DFT results

low-density amorphous InGaZnO₄ (5.24 g/cm³), O atom (bonded to 2 In and 2 Zn; 3.83 Å from the defect) at interstitial H (charge -1; as a hydroxyl; nearest metals Zn at 2.7 Å, In at 2.8 Å, Ga at 2.8 Å, In at 3.0 Å and Zn at 3.1 Å)
functional: LAK on r²SCAN geometries
remark: such values missed their lab check; a learned potential made the glass; metals trap two of the electrons, and in HSE06 such forms are almost never as stable as charge +1; includes a lasting rearrangement of the glass
C_Q(¹⁷O): -2.12 MHz